Calculated properties

| formula | case | method | remark | infrared intensity (per cell, field normal to the surface) [km/mol] |
|---|---|---|---|---|
| SiO2(101) (α-cristobalite, 4.9 single silanols/nm²) | band of the C-H stretch of CH3 bonded to N (the lower in wavenumber of 2 such; one mode per cell) at the reacting site after the step La-O-H* + Hf(NMe2)4 → La-O-Hf(NMe2)3* + HNMe2 (earlier: LaCp3 binds at O-H and loses Cp as CpH, then H2O replaces the grafted group's Cp with OH, releasing CpH (twice)), 1.6 nm² cell | GGA-PBEsol | not checked against measurements; another conformer than in r2SCAN+rVV10; other bonds also changed, which the equation doesn't show; the product may have lower forms | 1.8 |
| InGaZnO4 (amorphous, surface OH: 6.9 nm⁻²) | band of the bend of OH bonded to Ga and In (the highest in wavenumber of 3 such; one mode per cell) at the reacting site after the step O-H* + AlMe3 → O-AlMe2* + CH4, 1.2 nm² cell | rev-vdW-DF2 | not checked against measurements; one small patch, and a learned potential made the glass; the product may have lower forms | 3.2 |
| hydroxylated (-111)-oriented monoclinic HfO2 surface with 2.3 × 10¹⁴ terminal and 2.3 × 10¹⁴ bridging OH per cm² | band of the O-H stretch of OH bonded to two Hf (one mode per cell) at the reacting site after the step O-H* + RuCp2 → O-Ru(C5H5)* + CpH, 1.3 nm² cell | GGA-PBEsol | not checked against measurements; the product may have lower forms | 2.1 |
| otherwise H-passivated Si(001)-(2×1) surface | band of the Ge-H stretch of GeH2 bonded to two Si (the lower in wavenumber of 2 such; one mode per cell) at the reacting site before the step Cl* + H* → HCl(g) (with both atoms from the first of two neighbouring top atoms that aren't dimerised (SiH-Cl and GeH-H); each site atom also has an outer H), 2.4 nm² cell | GGA-PBEsol | not checked against measurements | 4.5 |
| pristine Rh(111) slab | band of the rock of CH3 bonded to O (2 modes per cell) at the reacting site before the step OMe* + H* → MeOH (earlier: MeOH dissociates at a bond to H), 1.0 nm² cell | GGA-PBEsol | not checked against measurements | 0.0 |
| Si0.5Ge0.5(100) decorated with OH on each dimer's Si atom and H on its Ge atom, zigzag along the row | band of the umbrella of CH3 bonded to Si (3 modes per cell) at the reacting site after the step O-H* + SiMe3(NMe2) → O-SiMe3* + HNMe2, 1.2 nm² cell | rev-vdW-DF2 | not checked against measurements; one random arrangement of the alloy; the product may have lower forms | 28 |
| otherwise H-covered Ge(001)-2×1 | band of the antisymmetric B-H stretch of BH2 bonded to two Ge (one mode per cell) at the reacting site after the step B2H6(g) → BH3* + BH3(g) (at the two atoms of one dimer (bare Ge and bare Ge)), 2.6 nm² cell | r2SCAN+rVV10 | not checked against measurements; the product may have lower forms | 0.0 |
| AlN(10-10), with one NH2 on each top Al and one H on each top N | band of the wag of NH2 bonded to Al (mixed with the bend of NH bonded to Al and Mo; the lower in wavenumber of 2 such; one mode per cell) at the reacting site after the step N-H* + MoO2Cl2 → N-MoO2Cl* + HCl, 0.9 nm² cell | r2SCAN+rVV10 | not checked against measurements; the product may have lower forms; less sure, as it couples to atoms that were held | 0.2 |
| β-Si3N4(10-10) with surface densities of 4.5 nm⁻² for NH2 and 4.5 nm⁻² for NH | band of the symmetric N-C stretch of CH3 bonded to N (3 modes per cell) at the reacting site after the step N-H* + Hf(NMe2)4 → N-Hf(NMe2)3* + HNMe2, 1.3 nm² cell | rev-vdW-DF2 | not checked against measurements; the product may have lower forms | 26 |
| bare (10-10) face of GaN | band of the antisymmetric Ga-N stretch of NH bonded to three Ga (2 modes per cell) at the reacting site after the step H2O(g) → OH* + H* (at two bonded surface atoms (bare Ga and bare N)), 1.3 nm² cell | GGA-PBEsol | not checked against measurements; the product may have lower forms; less sure, as it couples to atoms that were held | 0.4 |
| bare Ru(0001) | band of the Si-C stretch of CH3 bonded to Si (the lower in wavenumber of 2 such; one mode per cell) at the reacting site after the step SiMe3* → SiMe2* + Me* (earlier: SiMe3(NMe2) dissociates at its bond to NMe2), 1.0 nm² cell | GGA-PBEsol | not checked against measurements; the product may have lower forms | 0.2 |
| bare W(110) | band of the symmetric W-F stretch of F bonded to two W (mixed with the W-F stretch of F bonded to Mo and W; one mode per cell) at the reacting site after the step MoF6 → MoF5* + F*, 1.1 nm² cell | GGA-PBEsol | not checked against measurements; the product may have lower forms | 1.2 |
| Mo(110)-(2×1)-O with O in threefold hollows at half-monolayer coverage | band of the rock of CH3 bonded to Si (mixed with the antisymmetric Si-C stretch of CH3 bonded to Si; the 3rd highest in wavenumber of 3 such; 3 modes per cell) at the reacting site after the step SiMe3(NMe2) → SiMe3* + NMe2*, 1.1 nm² cell | GGA-PBEsol | not checked against measurements; the product may have lower forms | 0.0 |
| hydroxylated α-Al2O3(0001), with 15.3 bridging OH per nm² | band of the antisymmetric Hf-O stretch of O bonded to two Al and Hf (mixed with the skeletal bend at Al bonded to six O; the higher in wavenumber of 2 such; one mode per cell) at the reacting site after the step O-H* + (O)2HfCl2* → (O)3HfCl* + HCl (earlier: HfCl4 binds at O-H and loses Cl as HCl, then the grafted group loses Cl as HCl to another O-H), 1.4 nm² cell | r2SCAN+rVV10 | not checked against measurements; the product may have lower forms; less sure, as it couples to atoms that were held | 16 |
| pristine Ir(111) slab | band of the Ir-C stretch of CH3 bonded to Ir (one mode per cell) at the reacting site before the step Me* → CH2* + H* (earlier: Me is adsorbed alone), 1.0 nm² cell | GGA-PBEsol | not checked against measurements | 0.0 |